Computed values

Zr₂TiCu(110) surface in P4/mmm, tetragonal, 4.3 Å thick film by r²SCAN -> D(E) averaged from about 0.2 eV below to about 0.2 eV above E_F 0.961 states/eV per atom
La2Au3AgAl4 in P-4m2, neutral Au-on-Al antisite (site 2 of 3), 30-atom cell by HSEsol -> D(E) averaged from about 0.4 eV below to about 0.4 eV above E_F 0.467 states/eV per atom
D024 TiPt3 in P63/mmc, Cd substituting for Ti (site 2 of 2), 1 in 8 by HSE06 -> energy of substitution 2.49 eV
Ta₃Fe in Pm-3n, cubic, Ti substituting for Ta (TiTa), 1 in every 24 substituted by r²SCAN -> D(E) averaged from about 0.4 eV below to about 0.4 eV above E_F 0.722 states/eV per atom
Y₃RhGe₃ in P-1, triclinic by GGA-PBEsol -> D(E) averaged from about 0.4 eV below to about 0.4 eV above E_F 0.565 states/eV per atom
Cs₂IrFCl₅(100) surface in I4mm, tetragonal, 10.7 Å thick film by r²SCAN -> average nearest-neighbor distance ⟨d_NN⟩ 2.501 Å, film thickness measured between the outermost atomic centers 10.32 Å, minimum atomic pair distance r_min 1.949 Å
Ti₂NAs in R3m, rhombohedral, neutral vacancy on the Ti sublattice (VTi) (site 1 of 2), periodic cell with 28 atoms by SG4 -> D(E) averaged from about 0.4 eV below to about 0.4 eV above E_F 0.469 states/eV per atom
Mg3BN3 in P4/mmm, P substituting for B, 1 in 8 by r²SCAN (remark: doubtful) -> M_tot per cell 2 μB
V6IrAu in Pm-3 by r²SCAN -> mean atomic volume 13.8 A^3/atom
molybdenum monoarsenide (MoAs) in P-6m2, hexagonal, (11-20) face, 5.0 Å thick film by rMS-RPBEl -> vacuum work function 4.45 eV
elpasolite cesium sodium yttrium chloride, neutral H interstitial (Hᵢ), pure-element reservoirs, 30-atom supercell by r²SCAN (remark: doubtful: it includes the strain energy of another functional's geometry) -> formation energy E_f 2.43 eV
calcium tungstate (CaWO₄) in P2/c, monoclinic, (010) face, 11.5 Å thick film by GGA-PBEsol -> E_surf 0.36 J m-2
Ag₂GaAl₆(100) surface in C2/m, monoclinic, 16.9 Å thick film by WC -> vacuum work function 4.06 eV
Ti₃Se₄(010) surface in C2/m, monoclinic, 6.9 Å thick film by HSE06 -> D(E) averaged from about 0.2 eV below to about 0.2 eV above E_F 0.345 states/eV per atom
rhodium monoboride (RhB) in P6₃/mmc, hexagonal, neutral vacancy on the Rh sublattice (VRh), periodic cell with 32 atoms by LAK -> D(E) averaged from about 0.4 eV below to about 0.4 eV above E_F 0.168 states/eV per atom
CaMnIrO4 in P2/m by rSCAN (remark: doubtful: it includes the strain energy of another functional's geometry) -> E_form -1.91 eV per atom